First-principles data

a-InGaZnO$_{4}$ at a low density of 5.24 g/cm³, Zn atom (bonded to 4 O; 3.39 Å from the defect) at interstitial H (charge +1; as a hydroxyl; nearest metals Ga at 2.3 Å, Zn at 2.6 Å, In at 2.6 Å, Zn at 3.1 Å and Zn at 3.4 Å)
functional: r²SCAN
remark: such values missed their lab check; a learned potential made the glass
⁶⁷Zn quadrupolar coupling constant C_Q: 25.6 MHz
asymmetry η$_{Q}$ of the quadrupole coupling tensor: 0.43

amorphous In-Ga-Zn oxide (In:Ga:Zn = 1:3:2), Zn atom (bonded to 4 O at 1.92 to 2.02 Å), defect-free, quenched sample 3
functional: r²SCAN
remark: such values missed their lab check; a learned potential made the glass; the sign means little, as η is near 1
⁶⁷Zn quadrupolar coupling constant C_Q: -14.1 MHz
asymmetry η$_{Q}$ of the quadrupole coupling tensor: 0.97